r²SCAN+rVV10 predicts that OsO4 (osmium tetroxide) in I-42m has a CBM effective mass of 2.10 m0.
r²SCAN+U gives VO2 (vanadium dioxide) in P1 a CBM effective mass of 4.90 m0.
DFT (r2SCAN) predicts that BaGeMoO6 in P312 has a CBM effective mass of 0.98 m0.
hybrid DFT (HSE06) predicts that NiBaS2 in P4/nmm has a CBM effective mass of 1.30 m0.
r²SCAN+rVV10 predicts that Rb3GePSe7 in P-1 has a CBM effective mass of 2.10 m0.
r²SCAN+U predicts that MgCoO2 in P21/m has a CBM effective mass of 12.00 m0.
r²SCAN+rVV10 gives C15H12N2OS in P-1 a CBM effective mass of 5.60 m0.
DFT (r2SCAN) gives Na3OCl in Pm-3m a CBM effective mass of 0.39 m0.